DFT results

## CH3-terminated amorphous SiO2 (4.1 Si-CH3 nm⁻²), C atom (in C11H20O2; bonded to O and 2 C, and to C of the surface) of reacted 2,2,6,6-tetramethyl-3,5-heptanedione (enol) (turned into C12H23O2 (with CH3 from the slab, on Si)), surface coverage 0.34 nm⁻²
r²SCAN ΔSCF on r²SCAN+rVV10 geometries results
remark: not checked against measurements; one small patch, and a learned potential made the glass; other products may be lower
core-level C 1s binding-energy shift (relative to C bonded to O and 2 C in gaseous Hthd, 1.25, 1.43 and 1.53 Å from its heavy neighbours): -0.75 eV
initial-state part of the C 1s shift (relative to C bonded to O and 2 C in gaseous Hthd, 1.25, 1.43 and 1.53 Å from its heavy neighbours): -0.12 eV
final-state (screening) part of the C 1s shift (relative to C bonded to O and 2 C in gaseous Hthd, 1.25, 1.43 and 1.53 Å from its heavy neighbours): -0.63 eV

## Si(100)-(2×1) with every dimer capped by one OH and one H, the OH groups aligned on one side of the row, C atom (in C5H8O2; bonded to 3 H and C; one of 2 alike) of reacted acetylacetone (enol) (inserted into a surface Si-Si bond), surface coverage 0.85 nm⁻²
PBEsol ΔSCF on r²SCAN+rVV10 geometries results
remark: not checked against measurements; other products may be lower
core-level C 1s binding-energy shift (relative to C bonded to 3 H and C in gaseous Hacac, 1.50 Å from its heavy neighbour): -1.88 eV